DFT results

Formula  Space group  System  experiment  Method  Remark  Result
(100)-oriented YTaO₄ surface  P2₁  10.3 Å slab  -  HSE06@PBE  -  ionisation energy 7.9 eV
W₂Mo₂Te₅Se₃  -  sheet  -  vdW-DF-cx  doubtful  CBM depth below vacuum 3.8 eV
In2AlNP2  P3m1  neutral N-on-P antisite (next to 1 Al and 3 In), 24-atom cell, from the pure elements  -  DFT-LDA  doubtful: it includes the strain energy of another functional's geometry  formation energy E_f -0.6 eV
NiPdGeSi  Pm  -  -  RPBE  -  atomic volume 15 Å3/atom
LaSe  -  (110) film, ~8 Å thick  -  DFT-LDA  -  calculated E_g 0.0 eV
CrO₃  Ama2  -  optical gap = 2.0 eV  r2SCAN meta-GGA  -  calculated max. energy gap near E_F 2.175 eV; calculated energy gap between occupied and unoccupied states 2.175 eV
In₂GaP₃  Imm2  -  -  MACE-MPA-0+D3(BJ) (machine-learned potential)  -  E_form -0.2 eV per atom
(112̄0)-oriented Cu₂InScO₄ surface  P3̄m1  6.5 Å slab  -  r2SCAN meta-GGA  -  ionisation energy 4.5 eV
GaAl₄As₃Sb₂  R3m  -  -  PET-OMat-S (machine-learned potential)  -  E_form -0.3 eV per atom
Sn₄Se₂TeS  C2/m  -  -  PET-OMat-S (machine-learned potential)  -  bulk modulus B 46 GPa
Si₂CGe  P4̄m2  arsenic substitutional on germanium, 1 out of 8  -  PET-OMat-S (machine-learned potential)  -  substitutional energy 0.0 eV
(010)-oriented Mo₃WSi₈ surface  Immm  11.7 Å slab  -  DFT (PBE)  doubtful: it includes the strain energy of another functional's geometry  surface energy σ 2.4 J/m^2
Pt₂SSe₂Te  Cm  phosphorus substitutional on sulfur, 1 out of 6  -  DFT (PBEsol)  -  substitutional energy 0.1 eV
(101)-oriented SrBaH₄ surface  P4/mmm  14.1 Å slab  -  PET-OMat-S (machine-learned potential)  -  surface energy σ 0.3 J/m^2
WVSe₂S₂  -  sheet  -  DFT (PBE)  doubtful: it includes the strain energy of another functional's geometry  mixing energy relative to isostructural WVS₄ and WVSe₄ sheets -3.318 meV/atom
zinc-blende InAs  F-43m  neutral In interstitial, 32-atom cell, In-rich  -  MACE-MPA-0 (machine-learned potential)  -  formation energy E_f 2.4 eV